Simulation summary

[PW91] trigonal Al1 Ga2 N3 in P3m1, #156, C_{N} center (site 5 of 6), C doping level: 16.7% (remark: doubtful): total spin moment per cell = 0.210 Bohr magnetons, largest atomic spin magnetic moment = 0.168 Bohr magnetons